Computed values

- BaSrHf2O6 (space group I-42m): r²SCAN Vzz(Ba) -5.31 ×10²¹ V/m², asymmetry parameter η of the Ba EFG tensor 0.00, magnitude of CQ(Ba) 30.3 MHz, maximum barium nuclear quadrupole resonance (NQR) frequency 15.2 MHz, Vzz(Sr) -4.10 ×10²¹ V/m², asymmetry parameter η of the Sr EFG tensor 0.00
- K2LiSrBr5 (space group Cmc21): r2SCAN+rVV10 Vzz(Li) 0.115 ×10²¹ V/m², asymmetry parameter η of the Li EFG tensor 0.33, magnitude of CQ(Li) 0.111 MHz, maximum lithium nuclear quadrupole resonance (NQR) frequency 0.057 MHz, Vzz(Sr) -2.42 ×10²¹ V/m², asymmetry parameter η of the Sr EFG tensor 0.93
- Sc2GaSi2 (space group P4/mbm): r²SCAN Vzz(Sc) 2.54 ×10²¹ V/m², asymmetry parameter η of the Sc EFG tensor 0.58, magnitude of CQ(Sc) 13.5 MHz, maximum scandium nuclear quadrupole resonance (NQR) frequency 2.80 MHz, Vzz(Ga) -2.60 ×10²¹ V/m², asymmetry parameter η of the Ga EFG tensor 0.00
- CoRuAlSi (space group Pmmm): r²SCAN Vzz(Si) -1.99 ×10²¹ V/m², asymmetry parameter η of the Si EFG tensor 0.06
- GaCmO3 (space group Pnma): r²SCAN Vzz(Ga) 0.85 ×10²¹ V/m², asymmetry parameter η of the Ga EFG tensor 0.89, magnitude of CQ(Ga) 3.52 MHz, maximum gallium nuclear quadrupole resonance (NQR) frequency 1.98 MHz
- Li4MgCd3 (space group P-4m2): r²SCAN Vzz(Mg) -0.15 ×10²¹ V/m², asymmetry parameter η of the Mg EFG tensor 0.00, magnitude of CQ(Mg) 0.744 MHz, maximum magnesium nuclear quadrupole resonance (NQR) frequency 0.223 MHz
- Pd2Sn (space group P63/mmc): r²SCAN Vzz(Sn) 12.7 ×10²¹ V/m², asymmetry parameter η of the Sn EFG tensor 0.00
- MgCrSn4 (space group I4/mcm): r²SCAN Vzz(Mg) -1.15 ×10²¹ V/m², asymmetry parameter η of the Mg EFG tensor 0.00, magnitude of CQ(Mg) 5.52 MHz, maximum magnesium nuclear quadrupole resonance (NQR) frequency 1.66 MHz, Vzz(Sn) -11.8 ×10²¹ V/m², asymmetry parameter η of the Sn EFG tensor 0.22
- TiO(SeO4) (space group Pnma): r²SCAN Vzz(Ti) 3.94 ×10²¹ V/m², asymmetry parameter η of the Ti EFG tensor 0.76, magnitude of CQ(Ti) 23.5 MHz, maximum titanium nuclear quadrupole resonance (NQR) frequency 4.73 MHz, Vzz(Se) 1.33 ×10²¹ V/m², asymmetry parameter η of the Se EFG tensor 0.08
- Zr6FeSb2 (space group P-62m): r²SCAN Vzz(Sb) 1.18 ×10²¹ V/m², asymmetry parameter η of the Sb EFG tensor 0.05, magnitude of CQ(Sb) 15.5 MHz, maximum antimony nuclear quadrupole resonance (NQR) frequency 4.66 MHz
- CrPSeS3 (space group C2/m): r2SCAN+rVV10 Vzz(Se) 37.6 ×10²¹ V/m², asymmetry parameter η of the Se EFG tensor 0.23
- RbCeScCl6 (space group C2/c): r2SCAN+U Vzz(Rb) -1.91 ×10²¹ V/m², asymmetry parameter η of the Rb EFG tensor 0.29, magnitude of CQ(Rb) 6.16 MHz, maximum rubidium nuclear quadrupole resonance (NQR) frequency 3.13 MHz, Vzz(Sc) 3.37 ×10²¹ V/m², asymmetry parameter η of the Sc EFG tensor 0.23
- CaIr4B4 (space group P42/n): r²SCAN Vzz(Ca) 2.42 ×10²¹ V/m², asymmetry parameter η of the Ca EFG tensor 0.00, magnitude of CQ(Ca) 2.39 MHz, maximum calcium nuclear quadrupole resonance (NQR) frequency 0.512 MHz, Vzz(B) 1.53 ×10²¹ V/m², asymmetry parameter η of the B EFG tensor 0.61
- NaZnRhF6 (space group P-31c): r²SCAN Vzz(Na) -0.103 ×10²¹ V/m², asymmetry parameter η of the Na EFG tensor 0.00, magnitude of CQ(Na) 0.260 MHz, maximum sodium nuclear quadrupole resonance (NQR) frequency 0.130 MHz, Vzz(Zn) 2.21 ×10²¹ V/m², asymmetry parameter η of the Zn EFG tensor 0.00
- Sr4Cu3Al (space group Pmm2): r²SCAN Vzz(Al) -1.48 ×10²¹ V/m², asymmetry parameter η of the Al EFG tensor 0.61, magnitude of CQ(Al) 5.25 MHz, maximum aluminum nuclear quadrupole resonance (NQR) frequency 1.48 MHz
- CaRh2In2 (space group P4/mbm): r²SCAN Vzz(In) -6.97 ×10²¹ V/m², asymmetry parameter η of the In EFG tensor 0.59, magnitude of CQ(In) 130 MHz, maximum indium nuclear quadrupole resonance (NQR) frequency 21.1 MHz